With r2SCAN with semicore states, we obtain for an O atom (bonded to 3 Ga at 1.80 to 2.07 Å) in amorphous GaZnO_x (Ga/Zn = 2/1) (defect-free, quenched sample 5) (remark: such values missed their lab check; a learned potential made the glass; the sign means little, as η is near 1) an oxygen-17 quadrupolar coupling C_Q of 5.85 MHz.